Calculated properties

Sb3Te4Y8 (C2/m), S_Te defect (site 3 of 3), on 1 of 8 sublattice sites
functional: HSE06
substitution energy: -1.12 eV

BGaRu2 (C2/c), Cu_Ru defect, on 1 of 12 sublattice sites
functional: HSE06
remark: doubtful: it includes the strain energy of another functional's geometry
substitution energy: 1.54 eV

GeO3Zn (Pnma), Si_Ge defect, on 1 of 8 sublattice sites
functional: HSE06
remark: doubtful: it includes the strain energy of another functional's geometry
substitution energy: -2.80 eV

Sn3GeSi2 (Cm), Pb substituting for Sn (site 2 of 6), 1 in 18
functional: LDA
remark: doubtful: it includes the strain energy of another functional's geometry
substitution energy: 0.44 eV

CaMgCu (Pbcm), In substituting for Mg, 1 in 8
functional: SCAN+rVV10
remark: doubtful: it includes the strain energy of another functional's geometry
substitution energy: -0.76 eV

Mg3Nb6O11 (P-3m1), Rh_Mg defect (4-fold site), on 1 of 6 sublattice sites
functional: BLYP
remark: doubtful: it includes the strain energy of another functional's geometry
substitution energy: 6.14 eV

Au2Si2Y (I4/mmm), Ge_Si defect, on 1 of 10 sublattice sites
functional: PBEsol
substitution energy: 0.29 eV

ilmenite-type O3SnZn, Zr_Zn defect, on 1 of 8 sublattice sites
functional: r2SCAN
substitution energy: -3.26 eV

Al3Mg3Zn (P6_3/m), Ga_Al defect, on 1 of 12 sublattice sites
functional: r²SCAN+SOC
remark: doubtful: it includes the strain energy of another functional's geometry
substitution energy: -0.12 eV

BiMgO3 (R3), Lu_Mg defect (site 2 of 2), on 1 of 8 sublattice sites
functional: PET-OMat-S (machine-learned potential)
substitution energy: -3.26 eV

CaSe2Y (P4/mmm), Zr_Ca defect, on 1 of 8 sublattice sites
functional: PET-MAD-S 1.6 (machine-learned potential)
substitution energy: 2.06 eV

O4TaV (I-4m2), Cd_V defect, on 1 of 5 sublattice sites
functional: r²SCAN+rVV10
substitution energy: 3.24 eV

RbSb2Se4 (P-1), As_Se defect (site 3 of 4), on 1 of 24 sublattice sites
functional: vdW-DF-cx
remark: doubtful: it includes the strain energy of another functional's geometry
substitution energy: 1.49 eV

Cd3Hg3S4Se2 (P3m1), I_Se defect (next to 4 Cd), on 1 of 6 sublattice sites
functional: LDA
remark: doubtful: it includes the strain energy of another functional's geometry
substitution energy: 0.40 eV

Cd4Zn4S5Te3 (P3m1), Cl substituting for S (site 5 of 5), 1 in 15
functional: r²SCAN+rVV10
substitution energy: 0.81 eV

Ge2SbSc4 (I-42d), Ga_Sb defect, on 1 of 4 sublattice sites
functional: PBEsol
substitution energy: 0.87 eV

FeNTi3 (Cmcm), S_N defect, on 1 of 6 sublattice sites
functional: PBEsol
substitution energy: 1.78 eV

Br4MgPb (P2/m), Sn_Pb defect, on 1 of 4 sublattice sites
functional: r²SCAN+D3(BJ)
substitution energy: 0.71 eV

Au2In2SbSn (P-4m2), Pb_Sb defect, on 1 of 4 sublattice sites
functional: PET-OMAD-S (machine-learned potential)
substitution energy: -0.05 eV

BaI2O6 (C2/c), La_Ba defect, on 1 of 4 sublattice sites
functional: r²SCAN+D4
remark: doubtful: it includes the strain energy of another functional's geometry
substitution energy: -0.09 eV

Hg4Zn3Se2Te5 (Cm), In substituting for Hg (site 3 of 4), 1 in 12
functional: optB88-vdW
remark: doubtful: it includes the strain energy of another functional's geometry
substitution energy: -0.40 eV

CGe11 (C2), Ga_Ge defect (site 6 of 6), on 1 of 22 sublattice sites
functional: PBEsol
substitution energy: 0.00 eV

Ga4HgSb4Se (Cm), Te_Sb defect (site 4 of 4), on 1 of 12 sublattice sites
functional: LDA
remark: doubtful: it includes the strain energy of another functional's geometry
substitution energy: 0.28 eV

Al3Ba2Ga4Mg (C222), Ge_Ga defect (site 3 of 3), on 1 of 12 sublattice sites
functional: PET-OMat-S (machine-learned potential)
substitution energy: -0.19 eV